First-principles data

Calculations on Sn replacing As in ZnCsAs (space group C2/m) (site fraction 1/12) with r2SCAN yield a lattice parameter a of 14.71 angstrom, a b-axis lattice constant of 4.198 angstrom, a unit-cell edge length c of 6.790 angstrom, a doped-site bond distance d_avg, averaged over the 3 nearest neighbours of 2.658 angstrom and a relative variation of the volume per atom of 1.656 %.

With r2SCAN, we obtain for vanadium replacing Mn (site 3 of 3) in RhMn3La2P4 (space group P-4m2) (site fraction 1/9) a lattice parameter a of 3.946 angstrom, a unit-cell edge length c of 10.70 angstrom and a relative variation of the volume per atom of 0.649 %.

Calculations on Sn replacing Ga (12-fold site) in Ga12PtY4 (space group Im-3m) (site fraction 1/24) with r2SCAN yield a lattice parameter a of 8.618 angstrom, a doped-site bond distance d_avg, averaged over the 12 nearest neighbours of 3.010 angstrom and a relative variation of the volume per atom of 1.625 %.

With r2SCAN, we obtain for Sn substituting for Sb in Fr3K2AgSb2 (space group R-3m) (1 in 8) a lattice parameter a of 6.365 angstrom, a unit-cell edge length c of 29.88 angstrom, a mean shortest interatomic distance from the doping site of 2.721 angstrom and a relative variation of the volume per atom of 0.825 %.

With PBEsol, we obtain for Hf substituting for Sr (16-fold site) in Sr3Ag11 (space group C2/m) (1 in 6) a lattice parameter a of 14.48 angstrom, a b-axis lattice constant of 9.617 angstrom, a unit-cell edge length c of 4.517 angstrom, a doped-site bond distance d_avg, averaged over the 16 nearest neighbours of 3.272 angstrom and a relative variation of the volume per atom of -2.620 %.

With r2SCAN, we obtain for Tl substituting for In (site 1 of 2) in MgRh4In3 (space group I4/mmm) (8.33% Tl) a lattice parameter a of 4.497 angstrom, a unit-cell edge length c of 12.72 angstrom, a doped-site bond distance d_avg, averaged over the 8 nearest neighbours of 2.776 angstrom and a relative variation of the volume per atom of 0.456 %.

With r²SCAN+D3(BJ), we obtain for MoW2NbS8 (space group P1) a lattice parameter a of 3.217 angstrom, a b-axis lattice constant of 7.105 angstrom and a unit-cell edge length c of 9.590 angstrom.

Calculations on GaNb4C2P (space group P-6m2) with r2SCAN yield a lattice parameter a of 3.238 angstrom and a unit-cell edge length c of 12.41 angstrom.

With r2SCAN, we obtain for Cd replacing Ga in GaTa5Si2 (space group Fmmm) (site fraction 1/4) a lattice parameter a of 9.341 angstrom, a b-axis lattice constant of 9.341 angstrom, a unit-cell edge length c of 11.91 angstrom, a doped-site bond distance d_avg, averaged over the 10 nearest neighbours of 2.840 angstrom and a relative variation of the volume per atom of 1.013 %.

With r2SCAN, we obtain for Y substituting for Cr in C40 CrSi2 (space group P6222) (16.7% Y) a lattice parameter a of 4.576 angstrom, a unit-cell edge length c of 6.373 angstrom, a doped-site bond distance d_avg, averaged over the 10 nearest neighbours of 2.653 angstrom and a relative variation of the volume per atom of 10.58 %.

With r2SCAN, we obtain for Cr replacing Mo (8-fold site) in Mo3Ti2 (space group R-3m) (site fraction 1/21) a lattice parameter a of 4.422 angstrom, a unit-cell edge length c of 13.84 angstrom, a doped-site bond distance d_avg, averaged over the 8 nearest neighbours of 2.651 angstrom and a relative variation of the volume per atom of -0.672 %.

Calculations on Sr2LaCu9 (space group C2/m) with r2SCAN yield a lattice parameter a of 9.159 angstrom, a b-axis lattice constant of 5.291 angstrom and a unit-cell edge length c of 9.050 angstrom.